* monoclinic (P21/c) HfO2 with Sc on 6.25% of the cation sites and compensating vacancies on 1.56% of the O sites, clamped to the polar phase's (111) plane at 0% biaxial strain, in its own lowest orientation, one quasi-random Hf30Sc2O63 cell: HSE06 on r2SCAN+rVV10 geometries (remark: not checked against measurements; the monoclinic phase is strongly distorted) highest filled level relative to the polar Pca21 film's (aligned at the anions) -0.13 eV, lowest empty level relative to the polar Pca21 film's (aligned at the anions) 0.18 eV